DFT results

r2SCAN+rVV10 + transition-state theory with a kT/h prefactor run on an O vacancy near the interface of nitrided SiO2 on the polar faces of 4H-SiC, 0.4 Å into the amorphous SiO2 from interface 1, the Si face, (0001), of 4H-SiC against nitrided SiO2, total charge 0, reaction: Si-Si + HCl → Si-Cl + H-Si (remark: one path at one site in one model; may include a change elsewhere in the stack; not checked against measurements) finished: log₁₀ of the forward reaction rate (s⁻¹) including zero-point energy at 125 °C = 5.1, log₁₀ of the forward reaction rate (s⁻¹) including zero-point energy at 400 °C = 8.5, common logarithm of the zero-point-corrected back-reaction rate in s⁻¹ at 125 °C = -7.9, common logarithm of the zero-point-corrected back-reaction rate in s⁻¹ at 400 °C = 0.8
r2SCAN+rVV10 + transition-state theory with a kT/h prefactor run on Ge dangling bond bonded to two Si atoms and one Ge atom near the interface between SiO2 and fully relaxed Si0.5Ge0.5(001), 1.4 Å into the Si0.5Ge0.5 from interface 1, total charge 0, reaction: Ge-F + H2O → Ge-OH + HF (remark: one path at one site in one model; not checked against measurements) finished: log₁₀ of the forward reaction rate (s⁻¹) including zero-point energy at 125 °C = 0.4, log₁₀ of the forward reaction rate (s⁻¹) including zero-point energy at 400 °C = 5.7, common logarithm of the zero-point-corrected back-reaction rate in s⁻¹ at 125 °C = 2.5, common logarithm of the zero-point-corrected back-reaction rate in s⁻¹ at 400 °C = 7.0
HISS + transition-state theory with a kT/h prefactor run on threefold-coordinated Ge atom bonded to two Ge and one O, close to the GeO2/Ge(001) interface, 0.9 Å into the Ge from interface 1, total charge 0, reaction: among the atoms of Ge-Cl + H2O, a step that breaks Ge-Cl and O-H and forms Ge-O, Ge-Cl, Ge-O and O-H (remark: one path at one site in one model; a more direct path may be much lower; may include a change elsewhere in the stack; not checked against measurements) finished: log₁₀ of the forward reaction rate (s⁻¹) including zero-point energy at 125 °C = 4.0, log₁₀ of the forward reaction rate (s⁻¹) including zero-point energy at 400 °C = 7.9, common logarithm of the zero-point-corrected back-reaction rate in s⁻¹ at 125 °C = 3.7, common logarithm of the zero-point-corrected back-reaction rate in s⁻¹ at 400 °C = 7.7
HSE06 + transition-state theory with a kT/h prefactor run on O vacancy in the interfacial region of orthorhombic Hf0.5Zr0.5O2(100) on amorphous SiO2, 5.0 Å into the amorphous SiO2 from interface 1, total charge 0, reaction: Si-Si + HF → Si-F + H-Si (remark: one path at one site in one model; may include a change elsewhere in the stack; not checked against measurements) finished: log₁₀ of the forward reaction rate (s⁻¹) including zero-point energy at 125 °C = -3.4, log₁₀ of the forward reaction rate (s⁻¹) including zero-point energy at 400 °C = 3.5, common logarithm of the zero-point-corrected back-reaction rate in s⁻¹ at 125 °C = -23.5, common logarithm of the zero-point-corrected back-reaction rate in s⁻¹ at 400 °C = -8.4
r2SCAN+rVV10 + transition-state theory with a kT/h prefactor run on O vacancy near the SiO2/Si0.75Ge0.25(001) interface, Si0.75Ge0.25 coherently strained to Si, 5.7 Å into the amorphous SiO2 from interface 1, total charge 0, reaction: Si-Si + NH3 → Si-NH2 + H-Si (remark: one path at one site in one model; an end point may not be fully relaxed; may include a change elsewhere in the stack; not checked against measurements) finished: log₁₀ of the forward reaction rate (s⁻¹) including zero-point energy at 125 °C = -2.1, log₁₀ of the forward reaction rate (s⁻¹) including zero-point energy at 400 °C = 4.3, common logarithm of the zero-point-corrected back-reaction rate in s⁻¹ at 125 °C = -16.0, common logarithm of the zero-point-corrected back-reaction rate in s⁻¹ at 400 °C = -3.9
RPBE + transition-state theory with a kT/h prefactor run on O vacancy close to the Si(001)/HfO2 interface, 1.1 Å into the amorphous HfO2 from interface 1, the upper (001) face of Si against HfO2, total charge 0, reaction: the O vacancy + H2 → 2 H on its cations (remark: one path at one site in one model; the bonds that change differ from those named; more than one step, with one saddle converged; the reactants have a lower arrangement; not checked against measurements) finished: log₁₀ of the forward reaction rate (s⁻¹) including zero-point energy at 125 °C = 6.4, log₁₀ of the forward reaction rate (s⁻¹) including zero-point energy at 400 °C = 9.3
r2SCAN + transition-state theory with a kT/h prefactor run on regular bond between Ga and O near the interface of amorphous SiO2 on β-phase Ga2O3(-201), 0.0 Å into the β-Ga2O3 from interface 1, total charge 0, reaction: Ga-O + HCl → Ga-Cl + H-O (remark: one path at one site in one model; the bonds that change differ from those named; not checked against measurements) finished: log₁₀ of the forward reaction rate (s⁻¹) including zero-point energy at 125 °C = -3.8, log₁₀ of the forward reaction rate (s⁻¹) including zero-point energy at 400 °C = 3.3, common logarithm of the zero-point-corrected back-reaction rate in s⁻¹ at 125 °C = -4.9, common logarithm of the zero-point-corrected back-reaction rate in s⁻¹ at 400 °C = 2.6
r2SCAN + transition-state theory with a kT/h prefactor run on a Si dangling bond (backed by two N and one O) near the interface of Si4O5N2 on Si(001), 1.9 Å into the amorphous Si4O5N2 from interface 1, total charge 0, reaction: Si-F + H2O → Si-OH + HF (remark: one path at one site in one model; not checked against measurements) finished: log₁₀ of the forward reaction rate (s⁻¹) including zero-point energy at 125 °C = -10.8, log₁₀ of the forward reaction rate (s⁻¹) including zero-point energy at 400 °C = -0.9, common logarithm of the zero-point-corrected back-reaction rate in s⁻¹ at 125 °C = -7.4, common logarithm of the zero-point-corrected back-reaction rate in s⁻¹ at 400 °C = 1.1
RPBE + transition-state theory with a kT/h prefactor run on N dangling bond (backed by two Si) near the interface of Si3N4 on Si(001), 3.0 Å into the amorphous Si3N4 from interface 1, total charge 0, reaction: N-H → bare N + H on a nearby anion (remark: one path at one site in one model; not checked against measurements) finished: log₁₀ of the forward reaction rate (s⁻¹) including zero-point energy at 125 °C = -8.9, log₁₀ of the forward reaction rate (s⁻¹) including zero-point energy at 400 °C = 0.2, common logarithm of the zero-point-corrected back-reaction rate in s⁻¹ at 125 °C = 1.7, common logarithm of the zero-point-corrected back-reaction rate in s⁻¹ at 400 °C = 6.5
HSE06 + transition-state theory with a kT/h prefactor run on threefold-coordinated Ge atom bonded to two Ge and one O, close to the Al2O3/Ge(001) interface, 0.3 Å into the Ge from interface 2, the lower (001) face of Ge against Al2O3, total charge 0, reaction: Ge-H + HF → Ge-F + H2 (remark: one path at one site in one model; the reactants have a lower arrangement; not checked against measurements) finished: log₁₀ of the forward reaction rate (s⁻¹) including zero-point energy at 125 °C = -3.4, log₁₀ of the forward reaction rate (s⁻¹) including zero-point energy at 400 °C = 3.5
HISS + transition-state theory with a kT/h prefactor run on N vacancy near the interface of Si3N4 on polar Al0.25Ga0.75N surfaces, 5.3 Å into the amorphous Si3N4 from interface 2, the N face, (000-1), of Al0.25Ga0.75N against Si3N4, total charge +2, reaction: H in the N vacancy → the vacancy + H on a nearby anion (remark: one path at one site in one model; a route with other bond changes is lower; not checked against measurements) finished: log₁₀ of the forward reaction rate (s⁻¹) including zero-point energy at 125 °C = -9.5, log₁₀ of the forward reaction rate (s⁻¹) including zero-point energy at 400 °C = -0.1
r2SCAN + transition-state theory with a kT/h prefactor run on a regular Si-O bond near the interface of nitrided SiO2 on Si(001), 0.9 Å into the amorphous SiO2 from interface 1, total charge 0, reaction: among the atoms of Si-O + HF, a step that breaks F-H and forms Si-F and O-H (remark: one path at one site in one model; a more direct path may be much lower; not checked against measurements) finished: log₁₀ of the forward reaction rate (s⁻¹) including zero-point energy at 125 °C = -8.0, log₁₀ of the forward reaction rate (s⁻¹) including zero-point energy at 400 °C = 0.8, common logarithm of the zero-point-corrected back-reaction rate in s⁻¹ at 125 °C = 5.2, common logarithm of the zero-point-corrected back-reaction rate in s⁻¹ at 400 °C = 8.6
HISS + transition-state theory with a kT/h prefactor run on O vacancy close to the GaN(0001)/HfO2 interface, 0.8 Å into the amorphous HfO2 from interface 1, the Ga face, (0001), of GaN against HfO2, total charge +2, reaction: H in the O vacancy + H on a nearby anion → the vacancy + H2 (remark: one path at one site in one model; may include a change elsewhere in the stack; the reactants have a lower arrangement; not checked against measurements) finished: log₁₀ of the forward reaction rate (s⁻¹) including zero-point energy at 125 °C = -4.1, log₁₀ of the forward reaction rate (s⁻¹) including zero-point energy at 400 °C = 3.1
RPBE + transition-state theory with a kT/h prefactor run on Ga dangling bond back-bonded to three N atoms near the Al2SiO5/GaN(0001) interface, 0.9 Å into the GaN from interface 1, the Ga face, (0001), of GaN against Al2SiO5, total charge 0, reaction: among the atoms of Ga• + H2, a step that breaks H-H and forms Ga-H (remark: one path at one site in one model; a more direct path may be much lower; not checked against measurements) finished: log₁₀ of the forward reaction rate (s⁻¹) including zero-point energy at 125 °C = 6.5, log₁₀ of the forward reaction rate (s⁻¹) including zero-point energy at 400 °C = 9.3
HSE06 + transition-state theory with a kT/h prefactor run on O vacancy in the interfacial region of orthorhombic Hf0.5Zr0.5O2(100) on amorphous Al2O3, 5.1 Å into the amorphous Al2O3 from interface 1, total charge +1, reaction: H in the O vacancy → the vacancy + H on a nearby anion (remark: one path at one site in one model; an end point may not be fully relaxed; not checked against measurements) finished: log₁₀ of the forward reaction rate (s⁻¹) including zero-point energy at 125 °C = -24.5, log₁₀ of the forward reaction rate (s⁻¹) including zero-point energy at 400 °C = -9.0, common logarithm of the zero-point-corrected back-reaction rate in s⁻¹ at 125 °C = 11.0, common logarithm of the zero-point-corrected back-reaction rate in s⁻¹ at 400 °C = 12.0
r2SCAN+rVV10 + transition-state theory with a kT/h prefactor run on regular In-O bond near the interface of Al2O3 on In-terminated InP(001), 0.5 Å into the amorphous Al2O3 from interface 1, the upper cation-terminated (001) face of InP against Al2O3, total charge 0, reaction: In-O + H2 → In-H + H-O (remark: one path at one site in one model; the bonds that change differ from those named; may include a change elsewhere in the stack; not checked against measurements) finished: log₁₀ of the forward reaction rate (s⁻¹) including zero-point energy at 125 °C = 10.0, log₁₀ of the forward reaction rate (s⁻¹) including zero-point energy at 400 °C = 11.4
r2SCAN + transition-state theory with a kT/h prefactor run on N dangling bond (backed by two Si) near the interface of Si3N4 on GaN(1-100), 3.1 Å into the amorphous Si3N4 from interface 1, total charge 0, reaction: N• + H2 → N-H + H (remark: one path at one site in one model; not checked against measurements) finished: log₁₀ of the forward reaction rate (s⁻¹) including zero-point energy at 125 °C = 9.8, log₁₀ of the forward reaction rate (s⁻¹) including zero-point energy at 400 °C = 11.3, common logarithm of the zero-point-corrected back-reaction rate in s⁻¹ at 125 °C = 2.3, common logarithm of the zero-point-corrected back-reaction rate in s⁻¹ at 400 °C = 6.9
HISS + transition-state theory with a kT/h prefactor run on threefold-coordinated Si atom bonded to two Si and one O, close to the HfSiO4/Si(001) interface, 0.7 Å into the Si from interface 1, the upper (001) face of Si against HfSiO4, total charge -1, reaction: Si-H + H in a bond of the channel → bare Si + H2 (remark: one path at one site in one model; the bonds that change differ from those named; the reactants have a lower arrangement; the same calculation in HSE06 missed its lab check) finished: log₁₀ of the forward reaction rate (s⁻¹) including zero-point energy at 125 °C = 0.1, log₁₀ of the forward reaction rate (s⁻¹) including zero-point energy at 400 °C = 5.6
HISS + transition-state theory with a kT/h prefactor run on N vacancy close to the GaN(1-100)/SiO2 interface, 0.5 Å into the GaN from interface 1, total charge +1, reaction: the N vacancy + H2 → 2 H on its cations (remark: one path at one site in one model; may include a change elsewhere in the stack; only one step of a longer route, starting from an intermediate; not checked against measurements) finished: log₁₀ of the forward reaction rate (s⁻¹) including zero-point energy at 125 °C = 8.6, log₁₀ of the forward reaction rate (s⁻¹) including zero-point energy at 400 °C = 10.6, common logarithm of the zero-point-corrected back-reaction rate in s⁻¹ at 125 °C = -8.5, common logarithm of the zero-point-corrected back-reaction rate in s⁻¹ at 400 °C = 0.5
HISS + transition-state theory with a kT/h prefactor run on Ge dangling bond backed by two Ge atoms and one Si atom near the interface of SiO2 on Si0.25Ge0.75(001) at its own lattice constant, 0.5 Å into the Si0.25Ge0.75 from interface 2, total charge 0, reaction: Ge• + NH3 → Ge-NH2 + H (remark: one path at one site in one model; the bonds that change differ from those named; the released atom ends up bonded, not free; an end point may not be fully relaxed; the reactants have a lower arrangement; not checked against measurements) finished: log₁₀ of the forward reaction rate (s⁻¹) including zero-point energy at 125 °C = 1.0, log₁₀ of the forward reaction rate (s⁻¹) including zero-point energy at 400 °C = 6.1
r2SCAN + transition-state theory with a kT/h prefactor run on V_O defect in the vicinity of the interface between HfO2/SiO2 and Si0.5Ge0.5(001) coherently strained to Si, 0.3 Å into the Si0.5Ge0.5 from interface 1, the upper (001) face of Si0.5Ge0.5 against SiO2, total charge +1, reaction: Si-H-Si → Si-Si + H on a nearby anion (remark: one path at one site in one model; not checked against measurements) finished: log₁₀ of the forward reaction rate (s⁻¹) including zero-point energy at 125 °C = -14.5, log₁₀ of the forward reaction rate (s⁻¹) including zero-point energy at 400 °C = -3.1
HISS + transition-state theory with a kT/h prefactor run on near-interfacial V_O in an amorphous La2O3/SiO2 bilayer, both layers amorphous, 1.2 Å into the amorphous SiO2 from interface 1, total charge 0, reaction: Si-Si + H2 → Si-H + H-Si (remark: one path at one site in one model; may include a change elsewhere in the stack; not checked against measurements) finished: log₁₀ of the forward reaction rate (s⁻¹) including zero-point energy at 125 °C = -16.9, log₁₀ of the forward reaction rate (s⁻¹) including zero-point energy at 400 °C = -4.5, common logarithm of the zero-point-corrected back-reaction rate in s⁻¹ at 125 °C = -23.2, common logarithm of the zero-point-corrected back-reaction rate in s⁻¹ at 400 °C = -8.2
r2SCAN + transition-state theory with a kT/h prefactor run on regular Si-O bond near the HfO2(100) (orthorhombic)/SiO2 (amorphous) interface, 0.6 Å into the amorphous SiO2 from interface 1, total charge 0, reaction: Si-O + H2 → Si-H + H-O (remark: one path at one site in one model; may include a change elsewhere in the stack; not checked against measurements) finished: log₁₀ of the forward reaction rate (s⁻¹) including zero-point energy at 125 °C = -24.6, log₁₀ of the forward reaction rate (s⁻¹) including zero-point energy at 400 °C = -9.0, common logarithm of the zero-point-corrected back-reaction rate in s⁻¹ at 125 °C = 7.0, common logarithm of the zero-point-corrected back-reaction rate in s⁻¹ at 400 °C = 9.6
HISS + transition-state theory with a kT/h prefactor run on near-interfacial V_O in an amorphous Al2O3/SiO2 bilayer, both layers amorphous, 0.5 Å into the amorphous SiO2 from interface 1, total charge 0, reaction: the O vacancy + H2 → 2 H on its cations (remark: one path at one site in one model; not checked against measurements) finished: log₁₀ of the forward reaction rate (s⁻¹) including zero-point energy at 125 °C = -19.9, log₁₀ of the forward reaction rate (s⁻¹) including zero-point energy at 400 °C = -6.3, common logarithm of the zero-point-corrected back-reaction rate in s⁻¹ at 125 °C = -23.6, common logarithm of the zero-point-corrected back-reaction rate in s⁻¹ at 400 °C = -8.4
r2SCAN+rVV10 + transition-state theory with a kT/h prefactor run on N dangling bond (backed by three Ga) near the interface of SiO2 on the polar faces of Al0.25Ga0.75N, 1.0 Å into the Al0.25Ga0.75N from interface 2, the N face, (000-1), of Al0.25Ga0.75N against SiO2, total charge 0, reaction: N-H + H′2 → N-H′ + HH′ (remark: one path at one site in one model; not checked against measurements) finished: log₁₀ of the forward reaction rate (s⁻¹) including zero-point energy at 125 °C = -30.5, log₁₀ of the forward reaction rate (s⁻¹) including zero-point energy at 400 °C = -12.6, common logarithm of the zero-point-corrected back-reaction rate in s⁻¹ at 125 °C = -30.5, common logarithm of the zero-point-corrected back-reaction rate in s⁻¹ at 400 °C = -12.6
r2SCAN+rVV10 + transition-state theory with a kT/h prefactor run on V_O defect in the vicinity of the interface between HfO2/SiO2 and Si0.75Ge0.25(001) coherently strained to Si, 2.6 Å into the amorphous SiO2 from interface 1, the upper (001) face of Si0.75Ge0.25 against SiO2, total charge 0, reaction: among the atoms of Si-Si + H2O, a step that breaks Si-H and O-H and forms Si-H and O-H (remark: one path at one site in one model; a more direct path may be much lower; not checked against measurements) finished: log₁₀ of the forward reaction rate (s⁻¹) including zero-point energy at 125 °C = -25.0, log₁₀ of the forward reaction rate (s⁻¹) including zero-point energy at 400 °C = -9.3, common logarithm of the zero-point-corrected back-reaction rate in s⁻¹ at 125 °C = -24.9, common logarithm of the zero-point-corrected back-reaction rate in s⁻¹ at 400 °C = -9.2